DFT results

crystal, system, functional, remark, result
OH-terminated anatase TiO₂(001) (4.7 terminal OH nm⁻²), "surface Ti atom (bonded to 6 O; 1.5 Å below the adsorbate-free surface's top heavy atom) beside the adsorbed product of the step O-TiCl3* + H2O → O-TiCl2(OH)* + HCl (earlier: TiCl4 binds at O-H and loses Cl as HCl), adsorbed at a surface density of 0.78 × 10¹⁴ per cm²", r²SCAN+rVV10, the real surface's full reconstruction is left out; the product may have lower forms, minimum Ti–O bond length 1.79 Å; max. Ti-O bond distance 2.24 Å
"O-terminated TiN(111) (1 ML of O on the sites of the next N layer, with H on one third of the O atoms)", "surface Ti atom (bonded to 3 O, and to O and C of the adsorbate; 0.7 Å above the adsorbate-free surface's top heavy atom) beside intact adsorbed benzaldehyde, adsorbed at a surface density of 1.08 × 10¹⁴ per cm²", r²SCAN+rVV10, an idealized termination; a bond of the surface opens, minimum Ti–O bond length 1.85 Å; max. Ti-O bond distance 2.08 Å; interatomic distance of the Ti-O bond (substrate to adsorbate) 1.87 Å; interatomic distance of the Ti-C bond (substrate to adsorbate) 2.06 Å